Simulation summary

Formula & System & Method & Remark & Hf 4f binding energy relative to gas-phase HfF₄ (solid referenced to the Fermi level, gas to the vacuum level) [eV] \\
\hline
TiN(001)/a-HfO₂/TiN(001) MIM structure with 5.2 added oxygen atoms per nm² & Hf atom (bonded to 7 O at 2.04 to 2.35 Å; 2.8 Å from the defect's centre; 3.5 Å into the amorphous HfO2 from the electrode's outer plane) at H on O's site (2.6 Å into the amorphous HfO2 from the electrode's outer plane) in a stack & r2SCAN ΔSCF & atoms' shifts narrowly missed their lab check; one small model of the interface; the stack has a lower, rebuilt form; atoms move off their sites; a final state screened by an electron from the metal, up to 1 eV under the poorly screened one; the oxide's binding energies are probably too high & -8.28 \\